DFT results

interstitial H in amorphous In-Ta oxide (In:Ta = 5:1) (mean over 3 sites with 1 In + 1 Ta around the site, Fermi level at the conduction band minimum, against ½H2) was studied in hybrid DFT (HSE06) (remark: a learned potential made the glass; not checked against measurements; single trapped electrons weren't searched, and may be lower in hybrids), where its ΔEf for q = -1, considering only hydridic H for q = -1 equals 1.12 eV.